Computed values

gaseous GeCp(OH), name: (cyclopentadienyl)(hydroxo)germanium by ωB97M-V//ωB97X-D3(BJ) → Ge 4p share of the extra electron's orbital in the rearranged anion 85 %, O 2p share of the extra electron's orbital in the rearranged anion 7 %, C 2p share of the extra electron's orbital in the rearranged anion 4 %, root-mean-square radius of the extra electron's orbital in the rearranged anion 2.1 Å